Calculated properties

Q: What does r²SCAN+U give for TlScPuBr6 (P-31c)?
A: The volume is 36.7 Å³ per atom.

Task: estimate the r²SCAN+U result for AsMnO5Zn (Pnma).
Answer: volume 12.7 Å³ per atom

Q: What does r²SCAN+rVV10 give for C16H12Cl3FeN2O2 (P-1)?
A: The volume is 10.9 Å³ per atom.

Task: estimate the r²SCAN+U result for Na3Co5O10 (Cm).
Answer: volume 10.4 Å³ per atom

Task: estimate the r²SCAN result for CuNaSe3Zr (Pnma).
Answer: volume 22.5 Å³ per atom

Q: What does r²SCAN give for Sc4GaSbN (Cmcm)?
A: The volume is 19.4 Å³ per atom.

Q: What does r²SCAN+rVV10 give for GeNa4P4Sr2 (Cc)?
A: The volume is 24.7 Å³ per atom.

Task: estimate the r²SCAN+rVV10 result for (N2H5)2(C2N8) (P-1).
Answer: volume 8.7 Å³ per atom